Simulation summary

| compound | case | method | remark | result |
|---|---|---|---|---|
| amorphous HfO2 surface bearing 6.7 OH groups per nm² | reaction [C3H7O]* + HfCl4 → Cl* + [C3H7O]HfCl3 at a full inhibitor layer of isopropanol (bound by iPrOH + OH* → C3H7O* + H2O; 5.0 per nm²), 1.19 nm² surface unit cell | r²SCAN+rVV10 | not checked against measurements; one patch of a glass that a learned potential made; other bonds change too | reaction energy with the products still adsorbed, referenced to the separated reactants -0.60 eV; reaction energy including product desorption, relative to the separated reactants 0.14 eV |
| amorphous SiO2 surface bearing 4.1 OH groups per nm² | reaction RuCpEt(CO)2 → Ru(C5H5)Et(CO)* + CO (RuCpEt(CO)2 = dicarbonyl(cyclopentadienyl)(ethyl)ruthenium) at a full inhibitor layer of acetic acid (bound by AcOH + OH* → C2H3O2* + H2O; 3.4 per nm²), less one molecule per cell,, 1.45 nm² surface unit cell | HSE06-D3(BJ)//r²SCAN+rVV10 | not checked against measurements; one patch of a glass that a learned potential made; the slab has a lower form | reaction energy with the products still adsorbed, referenced to the separated reactants 1.24 eV |
| clean TiN(100) | reaction Ru(EtCp)(NC4H4) → C11H12NRu* + H* (by C-H scission, on the surface's metal atoms; Ru(EtCp)(NC4H4) = (ethylcyclopentadienyl)(pyrrolyl)ruthenium) at a full inhibitor layer of bis(dimethylamino)dimethylsilane (bound by SiMe2(NMe2)2 → SiC4H12N* + C2H6N*; 1.1 per nm²), 1.78 nm² surface unit cell | rev-vdW-DF2//r²SCAN+rVV10 | not checked against measurements | reaction energy with the products still adsorbed, referenced to the separated reactants 0.82 eV |
| bare W(110) | reaction MoCl5 → MoCl4* + Cl* at a full inhibitor layer of acetone (bound by acetone → C3H5O* + ½ H2; 4.7 per nm²), 1.48 nm² cell | rev-vdW-DF2//r²SCAN+rVV10 | not checked against measurements; a product has no bond to the surface, and might desorb; the inhibitors move aside, over an unknown barrier | reaction energy with the products still adsorbed, referenced to the separated reactants -1.18 eV |
| H-terminated 4H-SiC(0001) (one H per surface Si atom) | reaction Si-H* + HfCp(NMe2)3 → Si-Hf(C5H5)(NMe2)2* + HNMe2 (HfCp(NMe2)3 = (cyclopentadienyl)tris(dimethylamido)hafnium), 0.98 nm² surface unit cell | r²SCAN+rVV10 | not checked against measurements; on the hexagonally stacked one of this polytype's two terraces | reaction energy including product desorption, relative to the separated reactants 0.90 eV |
| a-WO3 surface (4.1 OH nm⁻²) representing the native oxide of tungsten | reaction O-H* + MoO2Cl2 → O-MoO2Cl* + HCl at a full inhibitor layer of butylphosphonic acid (bound by BuPO3H2 + OH* → PC4H10O3* + H2O; 1.4 per nm²), 1.46 nm² surface unit cell | ωB97M-V//r²SCAN+rVV10 | not checked against measurements; one patch of a glass that a learned potential made | reaction energy with the products still adsorbed, referenced to the separated reactants -0.33 eV; reaction energy including product desorption, relative to the separated reactants 0.08 eV |
| a-Si3N4 surface bearing 4.3 NH2 groups and 4.3 NH groups per nm² | reaction NH2* + ethanedithiol → C2H5S2* + NH3 (ethanedithiol = 1,2-ethanedithiol), 1.16 nm² surface unit cell | HSE06-D3(BJ)//r²SCAN+rVV10 | not checked against measurements; its edge-sharing tetrahedra may be unusually reactive; one patch of a glass that a learned potential made; the slab has a lower form | reaction energy with the products still adsorbed, referenced to the separated reactants -0.91 eV; product desorption energy 0.54 eV |
| clean Cu(111) | reaction C4H3S* + H2O → thiophene + OH* at a full inhibitor layer of thiophene (bound by thiophene → C4H3S* + ½ H2; 4.7 per nm²), 1.48 nm² surface unit cell | RPBE//r²SCAN+rVV10 | r2SCAN+rVV10 missed its lab check on layers' densities and losses; the reference surface relaxed to a lower form; the surface rearranged as it relaxed | reaction energy with the products still adsorbed, referenced to the separated reactants -0.62 eV; reaction energy including product desorption, relative to the separated reactants -1.23 eV; product desorption energy -0.61 eV |
| Si(110):H with one Si–H bond per top-layer atom | reaction Si-H* + MoOCl4 → Si-Cl* + MoHOCl3, 1.25 nm² surface unit cell | rev-vdW-DF2//r²SCAN+rVV10 | not checked against measurements | reaction energy including product desorption, relative to the separated reactants -0.19 eV |
| hydroxylated hexagonal La2O3(0001) (10.0 OH/nm²) | reaction [C4H9S]* + MoCl5 → Cl* + [C4H9S]MoCl4 at a full inhibitor layer of butanethiol (bound by BuSH + OH* → C4H9S* + H2O; 5.8 per nm²), 1.20 nm² surface unit cell | rev-vdW-DF2//r²SCAN+rVV10 | not checked against measurements; other bonds change too; the slab has a lower form; the surface has many forms, and lower ones may exist | reaction energy with the products still adsorbed, referenced to the separated reactants -1.54 eV; reaction energy including product desorption, relative to the separated reactants -0.87 eV |
| disordered RuO2/Ru(0001) with 3.8 OH nm⁻², a stand-in for ruthenium's native oxide | reaction MoCl5 → MoCl4* + Cl* at a full inhibitor layer of aniline (bound by aniline + OH* → C6H6N* + H2O; 3.8 per nm²), less one molecule per cell,, 1.57 nm² surface unit cell | optB88-vdW//r²SCAN+rVV10 | not checked against measurements; its electronic state is in doubt; one patch of a glass that a learned potential made | reaction energy with the products still adsorbed, referenced to the separated reactants -2.86 eV |
| clean Ru(0001) | reaction [C5H14NSi]* + Hf(MeCp)2Me2 → Me* + [C5H14NSi]Hf(MeCp)2Me* (Hf(MeCp)2Me2 = dimethylbis(methylcyclopentadienyl)hafnium) at a full inhibitor layer of (dimethylamino)trimethylsilane (bound by SiMe3(NMe2) → SiC5H14N* + ½ H2; 1.9 per nm²), 1.57 nm² surface unit cell | r²SCAN+rVV10 | not checked against measurements | reaction energy with the products still adsorbed, referenced to the separated reactants 0.00 eV |